{"formula": "rutile GeO2 (P42/mnm) with Sb on 6.25% of the Ge sites (2.2×10²¹ cm⁻³)", "case": "periodic array of neutral dopants, at the undoped r2SCAN lattice, no spin-orbit coupling", "xc": "TASK on r2SCAN geometries", "remark": "not checked against measurements", "number of free electrons per dopant atom": 1}
{"formula": "monoclinic zirconium dioxide", "sg": "P2_1/c", "case": "Te dopant on an O site (Te_O), charge -1, spin 1/2, on the O site with 3 Zr at a mean 2.09 Å, about C1 symmetry, nucleus: Zr with 7 O at 2.06 to 2.26 Å, 3.22 Å from the atom with the most spin", "xc": "r2SCAN on HSE06 geometries", "remark": "hardly checked against measurements for such a metal; much of the isotropic part may be the PAW potential's error; the isotropic part is numerically unsure by about 3 MHz; the orbital term is left out, and may be large; the isotropic part lacks core polarization; in a test radical the isotropic part was over 25% off the all-electron value", "⁹¹Zr Fermi contact term A_iso [MHz]": 8.45}
{"formula": "α-quartz SiO2(0001) bearing 9.7 nm⁻² geminal silanols, OH-to-Cl exchanged at 6.3 nm⁻²", "case": "one impact of a neutral 50 eV Ar atom, incident along the normal, on a line that passes 1.52 Å from Cl 0.7 Å above the top and 1.33 Å from O 2.2 Å below the top, slab at 0 K", "xc": "PBEsol on r2SCAN geometries", "remark": "not checked against measurements; one trajectory, not a mean", "ΔE_lasting = E(relaxed slab with Ar) + E(whatever left it, at rest) − E(untouched slab) − E(free Ar) [eV]": 3.48}
{"formula": "acetylacetone enol adsorbed on a bare Au(111) slab", "case": "coverage 0.86 per nm², intact", "xc": "rev-vdW-DF2", "remark": "the same calculation in r2SCAN+rVV10 missed its lab check; the real surface's reconstruction is left out", "energy of adsorption, negative when adsorption is favorable [eV]": -0.63}
{"formula": "rhombohedral LAO", "case": "vacancy–Mg complex (V_Al–Mg_Al), in its lowest form at each charge", "xc": "r2SCAN", "remark": "rough, as the host's stress is far from linear; not checked against measurements", "lowest principal value of the defect elastic dipole, q = -2, Fermi energy at the valence-band maximum (expansion positive) [eV]": 2.5, "intermediate principal double-force moment of the defect (elastic dipole, positive = expansive), charge -2, Fermi level at the top of the valence band [eV]": 20.8, "P_1 in the -2 charge state for E_F = E_v (elastic dipole principal values ordered P_1 ≥ P_2 ≥ P_3, positive for dilatation of the crystal) [eV]": 24.0}
{"formula": "gaseous Pd(OH)(hfac)⁻", "case": "doublet, anion of: (hexafluoroacetylacetonato)(hydroxo)palladium", "xc": "ωB97X-D3(BJ)", "zero-point vibrational energy (ZPVE) [eV]": 2.143}
{"formula": "amorphous In-Ga oxide (In:Ga = 1:5)", "case": "Ga atom (bonded to 4 O; to 5 O without the defect; 3.85 Å from the defect) at an O vacancy holding one H (charge -1; as H on metal; the missing O was bonded to 3 Ga; nearest metals Ga at 2.0 Å, Ga at 2.2 Å, Ga at 2.2 Å, Ga at 3.4 Å and In at 3.5 Å)", "xc": "r2SCAN", "remark": "not checked against measurements; a learned potential made the glass; it may ionize in a larger cell; metals trap two of the electrons, and in HSE06 such forms are almost never as stable as charge +1; without the cell's charged background, about 0.2 eV higher per unit of positive charge; with the core hole its sign may differ", "Ga 1s binding energy shift without final-state effects, relative to the Ga average in the defect-free film [eV]": 0.34, "initial-state chemical shift of the Ga 1s XPS binding energy from the same atom's defect-free value [eV]": 0.17}
{"formula": "Ca-doped monoclinic HfO2 (P21/c) with Ca on 6.25% of cation sites and charge-compensating vacancies on 3.12% of O sites", "case": "clamped to the polar phase's (001) plane at 0% biaxial strain, in its own lowest orientation, one quasi-random Hf30Ca2O62 cell", "xc": "HSE06 on r2SCAN+rVV10 geometries", "remark": "not checked against measurements", "highest occupied level relative to that of the polar Pca2_1 film, aligned at the anions [eV]": -0.05, "anion-aligned conduction band edge, with the polar Pca21 film's conduction band edge as zero [eV]": -0.08}
{"formula": "Cu", "sg": "Fm-3m", "case": "cleavage through a sheet of Li on Cu sites in the (100) plane, 3.92 Li per nm² or 1 per 4 primitive cells of the plane, neutral cell, cut between atomic planes 1.79 Å apart, with Li on the relaxed surface after cleaving", "xc": "r2SCAN", "workfunction (of the face with Li) [eV]": 3.87}
{"formula": "single SiSe sheet adopting the SnS crystal structure", "case": "lowest form kept from a search in a 2×2 cell, on the polar form's lattice, space group P1", "xc": "r2SCAN+rVV10", "remark": "not checked against measurements; the gap closes away from the polar form, so it's sensitive to the k-mesh; the gap closes, so it's sensitive to the k-mesh; only roughly relaxed, and may have returned to the polar or another known form", "energy measured from that of the polar phase [meV per 4-atom cell]": -729.00}
{"formula": "reactant complex of the gas-phase abstraction Nb((CH3)3CN)(N(CH3)2)3 + OH → Nb((CH3)3CN)(CH3NCH2)(N(CH3)2)2 + H2O", "case": "doublet", "xc": "ωB97M-V//ωB97X-D3(BJ)", "remark": "not checked against measurements", "H − H(separated reactants) at 298 K [kJ/mol]": -200.2}
{"formula": "Ag at the bcc W Σ5 (310)[001] symmetric tilt GB", "case": "one solute atom per 0.79 nm²", "xc": "PBEsol", "remark": "only its sign in r2SCAN was checked against measurements", "solute-induced change in the work of separation per solute atom in the Rice-Wang model, lowest-energy site on either fracture surface (negative = embrittling) [eV]": -2.23}
{"formula": "gas-phase proton-transfer reaction WOF4 + H2O2 → WO(OOH)F3 + HF", "xc": "PW6B95-D3(BJ)//ωB97X-D3(BJ)", "remark": "the same calculation in ωB97M-V missed its lab check on transition metals' reaction enthalpies", "Δ_rH(298 K) [kJ/mol]": 11.3}
{"formula": "the reaction CH3C* → CH2C* + H* on Si/Ti-terminated Ti5Si3(0001)", "xc": "harmonic transition-state theory on RPBE//rev-vdW-DF2", "remark": "the program warned about an electronic state; an adsorbed atom has sunk below the surface; the barrier may be too low, as DFT didn't follow the whole path", "log10(k_rev/s⁻¹) at 300 °C, per site at unit coverages": 3.7}
{"formula": "initially bare NiSi(010), in the setting Pnma, whose b is the shortest axis, after adsorbing 3.5 S per nm²", "case": "reaction 1/2 S2(g) → S(surface), 1.13 nm² cell", "xc": "RPBE//r2SCAN+rVV10", "remark": "not checked against measurements; a rebuilt layer, which a real surface needn't reach; the starting surface has a lower form", "average ΔE of reaction over the coverage range from zero to the present coverage [eV]": -2.13, "mean reaction energy between 0.9 nm⁻² and this coverage [eV]": -2.20}
{"formula": "rutile titania", "sg": "P4_2/mnm", "case": "F–F complex (F_O–F_O), charge 0, spin 1, about C2 symmetry, nucleus: Ti with 6 O at 1.87 to 2.03 Å, 2.87 Å from the atom with the most spin, mean of 2 alike", "xc": "HSE06", "net spin within the atom's Voronoi cell [electrons]": 0.071, "local s-channel spin population (PAW-sphere projection) [electrons]": 0.001, "d contribution to the site's PAW-sphere spin magnetisation [electrons]": 0.071}
{"formula": "elementary step CH2NH2* → CH2* + NH2* over Al/Cu-terminated CuAl2(101) (θ phase)", "xc": "rev-vdW-DF2", "remark": "not checked against measurements", "reaction energy for separately adsorbed reactants and products [eV]": -0.41}
{"formula": "clean (110) surface of GaSb", "case": "reaction H2S(g) → SH* + H* (dissociative adsorption; SH goes to the Ga atom and H to the Sb atom) at two bonded surface atoms (bare Ga and bare Sb), 1.58 nm² cell", "xc": "r2SCAN+rVV10", "Bader charge of the reacting Sb atom at the transition state [e]": -0.24, "Bader charge of the reacting Ga atom at the transition state [e]": 0.54, "Bader charge of the reacting S atom at the transition state [e]": -0.34, "Bader charge of the reacting H atom at the transition state [e]": -0.02}
{"formula": "carbon-doped t-Hf0.5Zr0.5O2 (P42/nmc), anion-site dopant fraction 1.56%, compensating oxygen-vacancy fraction 1.56% of O sites", "case": "stress-free, one quasi-random Hf16Zr16CO62 cell", "xc": "LDA", "remark": "not checked against measurements; the cell is held, and may deform if free", "average ion-clamped dielectric constant ε_∞": 5.56}
{"formula": "interfacial S in the Ru(0001)/bcc-Ta(110) coincidence-lattice supercell", "case": "most stable interstitial site, one solute atom per 0.76 nm², matched at 6:5 surface cells, rotated by 19.5°, Ta strained by 0.2% and -1.8%", "xc": "r2SCAN", "remark": "not checked against measurements; an idealized interface, with no sites tried inside the Ta", "segregation energy relative to a substitutional site in bulk Ru (negative = favorable segregation) [eV]": -1.34}
{"formula": "La2O3(0001) (hexagonal phase, clean surface)", "case": "C atom (bonded to O and 2 C) of intact adsorbed acetylacetone (enol), coverage 0.83 per nm²", "xc": "r2SCAN ΔSCF on r2SCAN+rVV10 geometries", "remark": "not checked against measurements; at best metastable, as a reacted form is lower; a little less sure, as it converged slowly", "C 1s BE relative to C coordinated to O and 2 C in acetylacetone vapor (1.25, 1.43 and 1.50 Å from the adjacent heavy atoms) [eV]": -1.98, "final-state (screening) part of the C 1s shift (relative to C bonded to O and 2 C in gaseous Hacac, 1.25, 1.43 and 1.50 Å from its heavy neighbours) [eV]": -1.38}
{"formula": "initially bare Ag(111), after adsorbing 13.9 Br per nm²", "case": "0.86 nm² cell", "xc": "RPBE//r2SCAN+rVV10", "remark": "a rebuilt layer, which a real surface needn't reach; r2SCAN+rVV10 missed its lab check on level shifts", "Φ [eV]": 5.42, "ΔWF vs. unmodified surface [eV]": 1.16}
{"formula": "ZnEt2 adsorbed on bare rutile GeO2(110)", "case": "coverage 0.93 per nm², intact", "xc": "r2SCAN+rVV10", "remark": "at best metastable, as a reacted form is lower in r2SCAN+rVV10", "q_ads (Bader, net) [e]": 0.18, "shift in the local vacuum level above the surface upon adsorption [eV]": -0.49}
{"formula": "the transition state of the gas-phase oxygen transfer Pt(PF3)3 + N2O → PtO(PF3)3 + N2", "case": "triplet path, step 1 of 2", "xc": "ωB97X-D3(BJ)", "N-O internuclear distance for the bond broken in going from reactants to products [Å]": 1.23, "Mayer bond order (MBO) of the N–O bond cleaved during the reaction": 1.41, "distance between the Pt and O atoms that become bonded in the reaction [Å]": 2.57, "Mayer bond index of the Pt-O bond that the reaction creates": 0.16}